At the DFT (LDA) level, a neutral vacancy on the Ga sublattice (site 4 of 4) in trigonal Al$_{4}$Ga$_{4}$Se$_{7}$Te in P3m1 (48-atom cell, from the pure elements) (remark: doubtful: it includes the strain energy of another functional's geometry) shows a defect formation energy of 1.40 eV.
At the DFT-r2SCAN level, a neutral Ba vacancy in Ba2Ga3Sn5 in P-4m2 (30-atom cell, from the pure elements) shows a defect formation energy of 2.75 eV.
According to DFT-r2SCAN, a neutral Al-on-Ga antisite (next to 1 As and 3 P) in Ga3Al4P6As in R3m (42-atom cell, from the pure elements) has a defect formation energy of -0.42 eV.
According to revTPSS, a neutral S-on-Sb antisite (next to 3 S and 3 Te) in monoclinic Ge$_{2}$S$_{3}$Sb$_{4}$Te$_{5}$ in Cm (42-atom cell, from the pure elements) (remark: doubtful: it includes the strain energy of another functional's geometry) has a defect formation energy of 1.39 eV.
At the DFT-r2SCAN level, a neutral K interstitial in trigonal As$_{6}$BiK$_{3}$Se$_{12}$ in P$\bar{3}$ (44-atom cell, from the pure elements) (remark: doubtful) shows a defect formation energy of -0.21 eV.
At the vdW-DF3-opt2 level, a neutral vacancy on the Se sublattice (site 1 of 7) in rhombohedral Cd$_{6}$HgSe$_{7}$ in R3m (42-atom cell, from the pure elements) (remark: doubtful: it includes the strain energy of another functional's geometry) shows a defect formation energy of 2.39 eV.
At the PET-MAD-S 1.6 (machine-learned potential) level, a neutral vacancy on the In sublattice in tetragonal Au$_{2}$InPd in P4/mmm (32-atom cell, from the pure elements) shows a defect formation energy of 1.35 eV.
According to DFT-r2SCAN, O_i^0 in CaSiF6 in R-3 (32-atom cell, from the pure elements) has a defect formation energy of 2.60 eV.
At the DFT-r2SCAN level, a neutral Se-on-As antisite in rhombohedral Tl$_{3}$AsSe$_{3}$ (thallium arsenic selenide) in R3m (28-atom cell, from the pure elements) shows a defect formation energy of 1.38 eV.
At the r2SCAN-L level, a neutral vacancy on the Sn sublattice (12-fold site) in tetragonal Cu$_{5}$ScSn$_{2}$ in P4/mmm (32-atom cell, from the pure elements) (remark: doubtful: it includes the strain energy of another functional's geometry) shows a defect formation energy of 1.96 eV.
According to DFT-HSE06, a neutral vacancy on the In sublattice in rhombohedral Cl$_{6}$CsInK$_{2}$ in R3 (40-atom cell, from the pure elements) has a defect formation energy of 7.68 eV.
At the WC level, a neutral vacancy on the O sublattice (site 3 of 8) in rhombohedral Mg$_{3}$O$_{8}$Zn$_{5}$ in R3m (48-atom cell, from the pure elements) (remark: doubtful: it includes the strain energy of another functional's geometry) shows a defect formation energy of 6.15 eV.
According to PET-OMat-S (machine-learned potential), a neutral vacancy on the Y sublattice in tetragonal AlPd$_{6}$Y in P4/mmm (32-atom cell, from the pure elements) has a defect formation energy of 4.97 eV.
According to DFT (LDA), a neutral vacancy on the Sn sublattice (site 1 of 3) in monoclinic HgSe$_{6}$Sn$_{5}$ in C2/m (36-atom cell, from the pure elements) has a defect formation energy of 0.58 eV.
At the DFT-HSE06 level, a neutral In-on-Sb antisite in In4P3Sb in Pmm2 (32-atom cell, from the pure elements) (remark: doubtful: it includes the strain energy of another functional's geometry) shows a defect formation energy of 1.71 eV.
According to r2SCAN+SOC, a neutral Sr vacancy in SrPd2Au4 in I4/mmm (28-atom cell, from the pure elements) has a defect formation energy of 3.91 eV.
At the MACE-MPA-0 (machine-learned potential) level, a neutral Si interstitial in Hf2ZrPd4Si4 in C2/m (33-atom cell, from the pure elements) shows a defect formation energy of 2.55 eV.
At the DFT-HSE06 level, a neutral vacancy on the S sublattice in tetragonal PbSSe$_{2}$Sn$_{2}$ in I4/mmm (30-atom cell, from the pure elements) (remark: doubtful: it includes the strain energy of another functional's geometry) shows a defect formation energy of 2.23 eV.
At the DFT-r2SCAN level, a neutral vacancy on the Se sublattice (site 2 of 3) in monoclinic Cd$_{5}$S$_{2}$Se$_{3}$ in Cm (30-atom cell, from the pure elements) shows a defect formation energy of 2.96 eV.
According to r2SCAN+SOC, a neutral Pd-on-Bi antisite in orthorhombic BiCaPd$_{3}$ in Imma (30-atom cell, from the pure elements) has a defect formation energy of 0.45 eV.
According to r2SCAN+SOC, a neutral Ca-on-Sb antisite (5-fold site) in tetragonal Ca$_{2}$MgPd$_{4}$Sb$_{3}$ in P$\bar{4}$m2 (30-atom cell, from the pure elements) (remark: doubtful: it includes the strain energy of another functional's geometry) has a defect formation energy of 1.18 eV.
At the DFT-HSE06 level, a neutral S-on-Tl antisite (6-fold site) in shandite-type Pd$_{3}$S$_{2}$Tl$_{2}$ (28-atom cell, from the pure elements) (remark: doubtful: it includes the strain energy of another functional's geometry) shows a defect formation energy of 1.72 eV.
At the DFT-r2SCAN level, a neutral interstitial Cu atom in trigonal AgF$_{6}$RhTl in P312 (27-atom cell, from the pure elements) shows a defect formation energy of -1.46 eV.
According to DFT-r2SCAN, a neutral vacancy on the N sublattice (site 4 of 5) in orthorhombic GaInN$_{2}$ in Amm2 (32-atom cell, from the pure elements) has a defect formation energy of 3.08 eV.